Na$_2$ZrSe$_3$ (C2/m)
functional: DD-r2SCANH
theoretical band gap: 2.53 eV

TiNb$_2$ (Fd-3m)
functional: DFT (PBEsol)
volume: 18.2 Å³/atom

Au$_2$SnSSe$_2$ (Cmc2$_1$)
functional: PET-MAD-S 1.6 (machine-learned potential)
remark: doubtful: it relaxed to a cell whose proportions differ from the given one's by over 8%
volume: 29.7 Å³/atom

Al$_3$PAs$_2$ (P3m1)
functional: DFT (PBEsol)
static permittivity: 11.2

Ga3BN2As2 (Cm)
functional: r2SCAN meta-GGA
remark: without LO-TO splitting
top optical phonon: 811 cm-1

Hf$_2$ScN (P6$_3$/mmc), uniaxial strain ∥ [11-20]: +1.2%
functional: DFT-LDA
density of states within about 0.2 eV of the Fermi level: 1.031 states/eV per atom

TiNb$_2$Mn$_3$ (P4/mmm), uniaxial strain ∥ [100]: +1%
functional: SevenNet-l3i5 (machine-learned potential)
energy relative to the unstrained cell: 0.638 meV/atom
uniaxial stress, positive in tension: 1.468 GPa

LaNiGa$_5$ (P4/mmm)
functional: HSE03
volume: 18.9 Å³/atom

RbNa$_2$BN$_2$ (I4/mmm)
functional: PET-OMAD-S (machine-learned potential)
energy of formation: -0.54 eV/atom

HfTiPt$_2$W$_2$ (Imm2)
functional: DFT (PBEsol)
density of states within about 0.2 eV of the Fermi level: 1.047 states/eV per atom

ScI3 (R-3), +3% biaxial strain in the (0001) plane, other dimensions held
functional: r2SCAN+D3(BJ)
theoretical smallest direct gap: 2.559 eV

Y$_3$CuSnS$_7$ (P6$_3$), under biaxial strain of +1% in the (0001) plane
functional: r2SCAN meta-GGA
remark: without LO-TO splitting
top optical phonon: 390 cm-1

Rb$_3$HCl$_2$ (P-3m1)
functional: GAM
volume: 33.9 Å³/atom

Li$_4$OI$_2$ (I4/mmm)
functional: r2SCAN-L
mean electron mass: 0.68 m_e

C49 hafnium disilicide (Cmcm), at 8 gigapascals
functional: HSE06 hybrid DFT
remark: without LO-TO splitting
top optical phonon: 477 cm-1

HgSnBiAs (I2$_1$2$_1$2$_1$)
functional: r2SCAN meta-GGA
volume: 33.1 Å³/atom

VTaNbC3 (Imm2)
functional: DFT (PBEsol)
lowest optical phonon at the zone centre (negative if imaginary): 142.1 cm⁻¹

Co$_5$NiAl$_2$ (I4/mmm)
functional: MEAM (force field)
remark: doubtful: the cell and its end members may not have kept one structure
energy of mixing from Ni3Al and Co3Al in the Pm-3m structure: -4.178 meV/atom

MgHfZn (P4/nmm)
functional: MACE-MPA-0 (machine-learned potential)
remark: doubtful: it relaxed to a cell whose proportions differ from the given one's by over 8%
volume: 19.5 Å³/atom

PbCd$_2$ZnSe$_4$ (Pm), under biaxial strain of +2.4% in the (001) plane
functional: r2SCAN meta-GGA
remark: without LO-TO splitting
top optical phonon: 214 cm-1

ScIn$_3$Ga$_2$N$_6$ (P3m1)
functional: MACE-MPA-0+D3(BJ) (machine-learned potential)
elastic constant C44: 38.88 GPa
Poisson's ratio (Hill average): 0.324
longitudinal speed of sound in a polycrystal: 5.674 km/s
transverse speed of sound in a polycrystal: 2.893 km/s
elastic Debye temperature: 400.4 K

BeCuAlSe$_3$ (Cm)
functional: DFT-LDA
remark: doubtful
hole mass (harmonic mean over directions): 0.869 m_e

Cs$_2$AlH$_5$ (P4/mmm)
functional: PBEsol+D3(BJ)
elastic Debye temperature: 289.8 K

HfTiSi (P4/nmm)
functional: PET-OMat-S (machine-learned potential)
elastic constant C44: 73.89 GPa
Poisson's ratio (Hill average): 0.313

sodium lanthanum titanate (C2/m)
functional: DD-RSH-CAM
theoretical smallest direct gap: 7.150 eV

SrRuIrO$_6$ (P312)
functional: DFT (PBEsol)
transverse speed of sound in a polycrystal: 2.401 km/s
elastic Debye temperature: 335.7 K

Cu$_2$Ga$_2$STe$_3$ (C2)
functional: DFT (PBEsol)
lowest optical phonon at the zone centre (negative if imaginary): 59.58 cm⁻¹

LiCaBi (P63mc)
functional: DFT (PBEsol)
remark: doubtful
static permittivity: 12.2

La2Al3Ge (P-6m2)
functional: HSE06 hybrid DFT
density of states within about 0.2 eV of the Fermi level: 0.356 states/eV per atom

CoNiCuSn$_2$ (P3m1)
functional: PET-OMat-S (machine-learned potential)
energy of formation: -0.08 eV/atom

Fe$_4$Ga$_3$ (I4/mmm), keeping the Fe$_4$Al$_3$ lattice
functional: HSE06 hybrid DFT
theoretical band gap: 0.00 eV

ZnSiAsP (I2$_1$2$_1$2$_1$)
functional: HSE06 hybrid DFT
remark: doubtful: it includes the strain energy of another functional's geometry
energy of mixing from ZnSiP2 and ZnSiAs2 in the I-42d structure: 8.050 meV/atom